DFT results

With r2SCAN with semicore states, we obtain for an O atom (bonded to 2 In, 1 Ga and 1 Zn at 1.92 to 2.36 Å) in low-density amorphous InGaZnO4 (4.75 g/cm³) (defect-free, quenched sample 3) (remark: such values missed their lab check; a learned potential made the glass) a ¹⁷O quadrupole coupling constant (C_Q) of 3.43 MHz.